Task: estimate the DFT-r2SCAN result for VNi6Si (#123).
Answer: d(log moment)/d(log volume) 4.66 and bulk modulus 237 GPa

Task: estimate the DFT-r2SCAN result for FeRhPdZn (#216).
Answer: d(log moment)/d(log volume) 0.26 and bulk modulus 190 GPa